Simulation summary

Formula & System & Method & Remark & Result \\
\hline
gaseous WO(OMe) & name: methoxooxotungsten & ωB97M-V//ωB97X-D3(BJ) & the doublet is spin-contaminated, so the true gap may differ much & doublet–quartet electronic energy gap (ED − EQ) 0.30 eV \\
gaseous OsBr3 & name: osmium tribromide & PBE0-D3(BJ)//ωB97X-D3(BJ) & the doublet is spin-contaminated, so the true gap may differ much & doublet–quartet electronic energy gap (ED − EQ) 0.54 eV \\
gaseous IrF3(NH2) & name: amidotrifluoroiridium & PBE0-D3(BJ)//ωB97X-D3(BJ) & - & doublet–quartet electronic energy gap (ED − EQ) 0.34 eV \\
gaseous Mo(NMe2)2⁺ & quartet, cation of: bis(dimethylamido)molybdenum & r²SCAN-D4//ωB97X-D3(BJ) & the doublet is spin-contaminated, so the true gap may differ much & doublet–quartet electronic energy gap (ED − EQ) 0.52 eV \\
gaseous ReI5⁺ & quartet, rearranged, cation of: rhenium pentaiodide & ωB97M-V//ωB97X-D3(BJ) & the doublet is spin-contaminated, so the true gap may differ much; a ground state's spin is unsure & doublet–quartet electronic energy gap (ED − EQ) 0.04 eV \\
gaseous MoCl2(CO)⁻ & quartet, anion of: carbonyldichloromolybdenum & r²SCAN-D4//ωB97X-D3(BJ) & - & doublet–quartet electronic energy gap (ED − EQ) 0.21 eV \\
gaseous Co(OAc)⁻ & quartet, rearranged, anion of: (acetato)cobalt & PBE0-D3(BJ)//ωB97X-D3(BJ) & the doublet is spin-contaminated, so the true gap may differ much & doublet–quartet electronic energy gap (ED − EQ) 0.55 eV \\
gaseous CoS & name: cobalt monosulfide & r²SCAN-D4//ωB97X-D3(BJ) & the doublet is spin-contaminated, so the true gap may differ much & doublet–quartet electronic energy gap (ED − EQ) 0.59 eV \\
gaseous Ta(NH2)⁺ & quartet, cation of: amidotantalum & r²SCAN-D4//ωB97X-D3(BJ) & the doublet is spin-contaminated, so the true gap may differ much; a ground state's spin is unsure & doublet–quartet electronic energy gap (ED − EQ) 0.22 eV \\
gaseous ZrCp & name: (cyclopentadienyl)zirconium & PBE0-D3(BJ)//ωB97X-D3(BJ) & the doublet is spin-contaminated, so the true gap may differ much; a ground state's spin is unsure & doublet–quartet electronic energy gap (ED − EQ) 0.34 eV \\
gaseous RhI⁺ & quartet, cation of: rhodium monoiodide & r²SCAN-D4//ωB97X-D3(BJ) & the doublet is spin-contaminated, so the true gap may differ much; a ground state's spin is unsure & doublet–quartet electronic energy gap (ED − EQ) 0.26 eV \\
gaseous Co(MeCp)⁺ & quartet, cation of: (methylcyclopentadienyl)cobalt & PBE0-D3(BJ)//ωB97X-D3(BJ) & the doublet is spin-contaminated, so the true gap may differ much & doublet–quartet electronic energy gap (ED − EQ) 0.45 eV \\
gaseous MoO(OEt) & name: ethoxooxomolybdenum & ωB97M-V//ωB97X-D3(BJ) & the doublet is spin-contaminated, so the true gap may differ much & doublet–quartet electronic energy gap (ED − EQ) 0.50 eV \\
gaseous IrFCl & name: chlorofluoroiridium & PBE0-D3(BJ)//ωB97X-D3(BJ) & the doublet is spin-contaminated, so the true gap may differ much & doublet–quartet electronic energy gap (ED − EQ) 0.46 eV \\
gaseous RuF(OH)⁺ & quartet, cation of: fluoro(hydroxo)ruthenium & ωB97M-V//ωB97X-D3(BJ) & a ground state's spin is unsure & doublet–quartet electronic energy gap (ED − EQ) 0.08 eV; quartet-to-sextet electronic energy change 0.39 eV \\
gaseous PdCl2⁺ & quartet, cation of: palladium dichloride & r²SCAN-D4//ωB97X-D3(BJ) & the doublet is spin-contaminated, so the true gap may differ much & doublet–quartet electronic energy gap (ED − EQ) 0.34 eV \\
gaseous MoCl3Br⁻ & quartet, anion of: bromotrichloromolybdenum & r²SCAN-D4//ωB97X-D3(BJ) & the doublet is spin-contaminated, so the true gap may differ much & doublet–quartet electronic energy gap (ED − EQ) 0.50 eV \\
gaseous Co(NH2)⁻ & quartet, anion of: amidocobalt & PBE0-D3(BJ)//ωB97X-D3(BJ) & the doublet is spin-contaminated, so the true gap may differ much & doublet–quartet electronic energy gap (ED − EQ) 0.49 eV \\
gaseous MoCl4(PMe3)2⁻ & quartet, anion of: tetrachlorobis(trimethylphosphine)molybdenum & r²SCAN-D4//ωB97X-D3(BJ) & the doublet is spin-contaminated, so the true gap may differ much & doublet–quartet electronic energy gap (ED − EQ) 0.56 eV \\
gaseous MoCl2Br2⁻ & quartet, anion of: dibromodichloromolybdenum & ωB97M-V//ωB97X-D3(BJ) & the doublet is spin-contaminated, so the true gap may differ much & doublet–quartet electronic energy gap (ED − EQ) 0.45 eV \\
gaseous Si2⁺ & quartet, cation of: disilicon & B2GP-PLYP-D3(BJ)//ωB97X-D3(BJ) & the doublet is spin-contaminated, so the true gap may differ much & doublet–quartet electronic energy gap (ED − EQ) 0.34 eV \\
gaseous VO & name: vanadium monoxide & r²SCAN-D4//ωB97X-D3(BJ) & the doublet is spin-contaminated, so the true gap may differ much & doublet–quartet electronic energy gap (ED − EQ) 0.92 eV \\
gaseous MoCl3(NEt2)⁻ & quartet, anion of: trichloro(diethylamido)molybdenum & B2GP-PLYP-D3(BJ)//ωB97X-D3(BJ) & - & doublet–quartet electronic energy gap (ED − EQ) 0.51 eV \\
gaseous Nb(O)Me⁻ & quartet, anion of: methyloxoniobium & r²SCAN-D4//ωB97X-D3(BJ) & the doublet is spin-contaminated, so the true gap may differ much; a ground state's spin is unsure & doublet–quartet electronic energy gap (ED − EQ) 0.08 eV \\
gaseous Ta(NEtMe)⁺ & quartet, rearranged, cation of: (ethylmethylamido)tantalum & r²SCAN-D4//ωB97X-D3(BJ) & the doublet is spin-contaminated, so the true gap may differ much; a ground state's spin is unsure & doublet–quartet electronic energy gap (ED − EQ) 0.21 eV \\
gaseous TiCpF⁻ & quartet, anion of: (cyclopentadienyl)fluorotitanium & PBE0-D3(BJ)//ωB97X-D3(BJ) & the doublet is spin-contaminated, so the true gap may differ much; a ground state's spin is unsure & doublet–quartet electronic energy gap (ED − EQ) 0.31 eV \\
gaseous MnMe(CO)4⁺ & quartet, cation of: tetracarbonyl(methyl)manganese & PBE0-D3(BJ)//ωB97X-D3(BJ) & a ground state's spin is unsure & doublet–quartet electronic energy gap (ED − EQ) 0.01 eV; quartet-to-sextet electronic energy change 0.14 eV \\
gaseous NbF2Cl⁻ & quartet, anion of: chlorodifluoroniobium & r²SCAN-D4//ωB97X-D3(BJ) & a ground state's spin is unsure & doublet–quartet electronic energy gap (ED − EQ) 0.17 eV \\
gaseous RhI2 & name: rhodium diiodide & ωB97M-V//ωB97X-D3(BJ) & a ground state's spin is unsure & doublet–quartet electronic energy gap (ED − EQ) 0.03 eV \\
gaseous Co(acac)⁻ & quartet, anion of: (acetylacetonato)cobalt & r²SCAN-D4//ωB97X-D3(BJ) & the doublet is spin-contaminated, so the true gap may differ much & doublet–quartet electronic energy gap (ED − EQ) 0.22 eV \\
gaseous PdO(OH) & name: hydroxooxopalladium & PBE0-D3(BJ)//ωB97X-D3(BJ) & the doublet is spin-contaminated, so the true gap may differ much & doublet–quartet electronic energy gap (ED − EQ) 0.22 eV \\
gaseous Rh(OH)2 & name: dihydroxorhodium & ωB97M-V//ωB97X-D3(BJ) & the doublet is spin-contaminated, so the true gap may differ much & doublet–quartet electronic energy gap (ED − EQ) 0.28 eV \\